DFT results

r2SCAN+rVV10 with HSE06 band edges run on rock salt calcium selenide (Fm-3m, cubic), europium atom occupying a calcium lattice site, at the allowed chemical potentials that minimize its formation energy finished: E_f(q = +1, E_F = E_VBM) = -0.80 eV, E_f(q = 0, E_F = E_VBM) = 0.08 eV
r2SCAN with HSE06 band edges run on Ir1 Sb2 (P21/c, monoclinic), germanium atom occupying an antimony lattice site, 4e (0.16, 0.64, 0.32), under optimal growth conditions for forming this defect finished: E_f(q = 0, E_F = E_VBM) = 0.51 eV, E_f(q = -1, E_F = E_VBM) = 0.51 eV